First-principles data

thermal ALD of RuSi on Ru/Si-terminated CsCl-type RuSi(110) from Ru(acac)2(CO)2, then Si3H8, doses: 10 Pa for 2 s then 100 Pa for 10 s, with 5 s purges, acac: acetylacetonate | a mean-field microkinetic model on optB88-vdW//rev-vdW-DF2 (worse than guessing on published processes) (remark: this model missed its lab check; the model has no sink for the precursor's carbon, so any that stays limits growth; saturation is unsure, as dense layers rebuild the surface; no growth of RuSi, with solid SiO2 favoured; that may be false, as this functional puts deposition too far uphill) | net Ru growth per cycle (100 °C) 0.00 atoms/nm² | net Si growth per cycle (100 °C) 0.00 atoms/nm² | net Ru growth per cycle (200 °C) 0.00 atoms/nm² | net Si growth per cycle (200 °C) 0.00 atoms/nm² | net Ru growth per cycle (300 °C) 0.00 atoms/nm² | net Si growth per cycle (300 °C) 0.00 atoms/nm²
thermal atomic layer deposition of Ru on Ru(0001) from RuO₄ and HCHO, with RuO₄ dosed first, doses: 10 Pa for 2 s then 100 Pa for 10 s, with 5 s purges | a mean-field microkinetic model on r2SCAN+rVV10//rev-vdW-DF2 (worse than guessing on published processes) (remark: this model missed its lab check; self-limited growth) | net Ru growth per cycle (200 °C) 3.5 atoms/nm² | net Ru growth per cycle (300 °C) 3.6 atoms/nm² | net Ru growth per cycle (400 °C) 3.9 atoms/nm²